Calculated properties

According to r²SCAN, barium lanthanum fluoride (Ba₂LaF₈) [Immm] has a mean Bader basin volume (Ba) of 22.0 Å³, a mean Bader basin volume (La) of 17.6 Å³ and a mean Bader basin volume (F) of 13.4 Å³. According to r²SCAN, ErCu2Si2 [I4/mmm] has a states at the Fermi level of 0.22 per eV per atom.